| formula | space group | case | functional | remark | energy of formation [eV] |
|---|---|---|---|---|---|
| cubic Li3Pb | Fm-3m, cubic | neutral interstitial hydrogen atom, in the lead-rich limit, using a cell of 32 atoms | GGA-PBEsol | - | 0.30 |
| 1T-LiTiS2 | P-3m1, trigonal | neutral sulfur monovacancy, 36-atom host supercell, chemical potentials taken from the elemental phases | GGA-PBEsol | - | 3.24 |
| C11b WSi2 | - | neutral interstitial nitrogen atom, in the silicon-rich limit, using a cell of 27 atoms | GGA-PBEsol | - | 2.68 |
| monoclinic BiTaS4 | Cm, monoclinic | neutral tantalum monovacancy, 36-atom host supercell, chemical potentials taken from the elemental phases | r2SCAN+D3(BJ) | - | 5.01 |
| cubic ordered Al0.75Ga0.25P | P-43m, cubic | neutral native phosphorus interstitial, 32-atom host supercell, chemical potentials taken from the elemental phases | GGA-PBEsol | - | 3.17 |
| monoclinic ordered Ge1.5Si1.5N4 | C2, monoclinic | neutral germanium monovacancy (site 2 of 2), 28-atom host supercell, chemical potentials taken from the elemental phases | WC | doubtful: it includes the strain energy of another functional's geometry | 7.96 |
| monoclinic ordered Ga0.5Al1.5O3 | Cm, monoclinic | neutral oxygen monovacancy (site 5 of 6), 30-atom host supercell, chemical potentials taken from the elemental phases | MACE-MPA-0 (machine-learned potential) | - | 6.05 |
| monoclinic ordered Ge0.5Si3Sn0.5C3 | Cm, monoclinic | neutral silicon monovacancy (site 3 of 6), 42-atom host supercell, chemical potentials taken from the elemental phases | GGA-PBE | - | 5.96 |
| hexagonal Al3V3N8 | P-6, hexagonal | neutral antisite aluminum on the vanadium sublattice, 28-atom host supercell, chemical potentials taken from the elemental phases | PET-OMAD-S (machine-learned potential) | - | 0.84 |
| ZrSnSe4 | - | neutral selenium monovacancy (next to 2 Sn and 1 Zr) in a sheet, 36-atom host supercell, chemical potentials taken from the elemental phases | PET-MAD-S 1.6 (machine-learned potential) | - | 0.90 |
| TiTa2Ge2Si4 | C2 | neutral Ti-on-Si antisite (next to 5 Si, 2 Ta and 3 Ti), 27-atom cell, from the pure elements | GGA-PBE | - | 1.02 |
| rhombohedral ordered Sc0.4In0.2Al0.4N | R3m, rhombohedral | neutral aluminum monovacancy (site 1 of 2), 40-atom host supercell, chemical potentials taken from the elemental phases | GGA-PBEsol | - | 7.85 |